First-principles data

La2Mn2CGe2 (#12), (0 1 0) surface, 4.1 Å film by DFT-PBEsol -> E_surf 1.67 J m⁻²
TaNiSi (#166), (11-20) surface, 7.7 Å film by r²SCAN+rVV10 -> E_surf 2.47 J m⁻²
Rb2AgBiCl6 (rubidium silver bismuth chloride) (#87), (1 0 0) surface, 7.3 Å film by DFT-PBEsol -> E_surf 0.20 J m⁻²
Ni2ZrGe2 (#139), (1 0 0) surface, 5.7 Å film by HSE12s (remark: doubtful: it includes the strain energy of another functional's geometry) -> E_surf 2.08 J m⁻²
BaRhPtIn2 (P4/nmm), (100) surface, 7.0 Å film by DFT-PBEsol -> E_surf 0.94 J m⁻²
NaTaN2 (#122), (1 1 0) surface, 3.8 Å film by r²SCAN+D3(BJ)-ATM -> E_surf 2.09 J m⁻²
La3Au2Si4 (#12), (0 1 0) surface, 6.4 Å film by PET-MAD-S 1.6 (machine-learned potential) -> E_surf 1.18 J m⁻²
Sc5In2Al (#139), (1 0 0) surface, 11.1 Å film by HISS (remark: doubtful: it includes the strain energy of another functional's geometry) -> E_surf 1.21 J m⁻²
YZrN2 (P4/mmm), (110) surface, 7.0 Å film by TM (remark: doubtful: it includes the strain energy of another functional's geometry) -> E_surf 1.42 J m⁻²
K4H3F (#139), (1 0 0) surface, 13.7 Å film by DFT-PBEsol -> E_surf 0.15 J m⁻²
Ti5Mn4Co (#123), (1 1 0) surface, 8.3 Å film by DFT-r2SCAN (remark: doubtful) -> E_surf 2.04 J m⁻²
Cu3Au-type Pt3In, (1 1 1) surface, 6.9 Å film by DFT-PBEsol -> E_surf 1.55 J m⁻²
Ta3TiC3Si (#8), (0 1 0) surface, 4.6 Å film by DFT-PBEsol -> E_surf 3.32 J m⁻²
SrAu2ZnGa (#119), (1 0 0) surface, 12.9 Å film by DFT-r2SCAN -> E_surf 0.91 J m⁻²
CaCuIn (P-62m), (10-10) surface, 6.4 Å film by DFT-HSE06 (remark: doubtful: it includes the strain energy of another functional's geometry) -> E_surf 0.87 J m⁻²
ZrTiSiGe (#6), (0 1 0) surface, 16.6 Å film by DFT (LDA) (remark: doubtful: it includes the strain energy of another functional's geometry) -> E_surf 2.00 J m⁻²
ScHfAg (Pnma), (110) surface, 8.5 Å film by WC (remark: doubtful: it includes the strain energy of another functional's geometry) -> E_surf 1.69 J m⁻²
Ni (nickel), (1 1 1) surface, 6.0 Å film by DFT-r2SCAN (remark: doubtful: it includes the strain energy of another functional's geometry) -> E_surf 2.08 J m⁻²; vs experiment: Ni (Fm-3m): mean surface energy = 1.86 J/m² (in ultra high vacuum or helium)
MgZrZn2 (#123), (1 1 0) surface, 10.9 Å film by r²SCAN+SOC -> E_surf 1.32 J m⁻²
Li2O (Fm-3m), (110) surface, 11.3 Å film by DFT-PBEsol -> E_surf 1.02 J m⁻²
TiRhCu (#107), (1 1 0) surface, 11.1 Å film by PET-OMat-S (machine-learned potential) -> E_surf 1.69 J m⁻²
Bi3TeSe3 (#11), (0 1 0) surface, 4.0 Å film by DFT-HSE06 (remark: doubtful: it includes the strain energy of another functional's geometry) -> E_surf 0.14 J m⁻²
Pd3CuGa2 (#72), (0 1 0) surface, 19.7 Å film by DFT-PBEsol -> E_surf 1.25 J m⁻²
Mo2VO6 (#136), (0 0 1) surface, 16.6 Å film by DFT-r2SCAN (remark: doubtful: the cell's symmetry or starting geometry may have kept it from a lower structure) -> E_surf 1.48 J m⁻²